First-principles data

Calculations on Cu2Cr2Ti3Se8 [P-3m1] with r2SCAN+rVV10 yield a calculated E_g of 0.0 eV.